Simulation summary

| Compound | Symmetry | Case | Theory | Remark | Result |
|---|---|---|---|---|---|
| Al3Au2IrZrHf2 | Amm2, orthorhombic | - | r²SCAN | - | Au-site V_zz -10.9 ×10²¹ V/m²; η_Q(Au) 0.24; Au quadrupolar coupling constant C_Q (absolute value) 145 MHz; highest pure quadrupole resonance frequency of gold 73.1 MHz |
| silver magnesium gallium telluride AgMgGaTe3 | Cm, monoclinic | - | r²SCAN+rVV10 | - | Ag RMS displacement per axis at 0 K 0.054 angstrom; Mg RMS displacement per axis at 0 K 0.064 angstrom; Ga RMS displacement per axis at 0 K 0.048 angstrom; Te RMS displacement per axis at 0 K 0.043 angstrom |
| NaPO3 | P-1, triclinic | for T = 300 K | r²SCAN | - | lattice contribution to the thermal conductivity parallel to a 3.3 W/m·K; b-axis lattice thermal conductivity 1.4 W/m·K; phonon thermal conductivity parallel to c 1.3 W/m·K |
| Mo-Ni-Pt compound MoNi5Pt6 | Immm, orthorhombic | - | r²SCAN with spin–orbit coupling | - | anisotropy constant K 0.085 MJ/m³; anisotropy energy E_ani 0.028 meV per magnetic atom |
| ordered Mg0.5Zn0.5S | P-4m2, tetragonal | Mn_Mg, in the growth environment that most promotes this defect | r²SCAN with HSE06 band edges | - | formation energy (E_F = E_g/2) 0.01 eV |
| La-Pt-Cu-Al compound La2PtCu3Al4 | P-4m2, tetragonal | - | r²SCAN | - | Pt-site V_zz -7.24 ×10²¹ V/m²; η_Q(Pt) 0.00 |
| Sr-Ag-Au-Zn compound SrAgAuZn2 | Imm2, orthorhombic | 197Au Mössbauer effect | r²SCAN | - | gold quadrupole splitting Δ -1.74 mm/s; Au-site V_zz -16.2 ×10²¹ V/m²; η_Q(Au) 0.27 |
| Bi2NiInO6 | Pc | - | r²SCAN+U | - | rms displacement of Bi along the a axis at 298 K 0.072 angstrom; rms displacement of Bi along the b axis at 298 K 0.072 angstrom; rms displacement of Bi along c at 298 K 0.081 angstrom; rms displacement of Ni along the a axis at 298 K 0.068 angstrom; rms displacement of Ni along the b axis at 298 K 0.074 angstrom; rms displacement of Ni along c at 298 K 0.067 angstrom |
| zinc indium gallium oxide ZnInGaO4 | R3m, rhombohedral | - | r²SCAN with spin–orbit coupling | - | 900 K thermoelectric power (TEP) without doping -822 uV/K |
| monoclinic ZnAs2 | - | - | r²SCAN with spin–orbit coupling | The undoped crystal's own electrons and holes change the coefficient by 10 μV/K or more up to 10¹⁸ per cm³ at 600 K and up to 10¹⁹ at 900 K, and the second set's often at heavier doping and lower temperature too. Those values hang on the gap, and on giving electrons and holes the same relaxation time. r2SCAN usually makes a gap too narrow. HSE06 gives these bands a gap of 0.91 eV | S (undoped, highest-σ direction, 300 K) -1 uV/K |
| LaBi6O4(PO4)4 | P-1 | - | r²SCAN | - | E_f -2.11 eV atom⁻¹ |
| Nb2Co2Pt | P4/mbm | - | r²SCAN with spin–orbit coupling | - | anisotropy constant K 0.12 MJ/m³; anisotropy energy E_ani 0.027 meV per magnetic atom |